InGaZnO4 (amorphous, quench rate = 270 K/ps), In atom (bonded to 5 O; to 6 O without the defect; 2.50 Å from the defect) at an O vacancy holding one H (charge +1; as H on metal; the missing O was bonded to 2 In and 1 Ga; nearest metals Ga at 1.9 Å, In at 2.1 Å, In at 2.5 Å, Ga at 3.5 Å and In at 3.5 Å) by LAK on r2SCAN geometries (remark: such values missed their lab check, which had only other elements; a learned potential made the glass) → ¹¹⁵In C_Q 279 MHz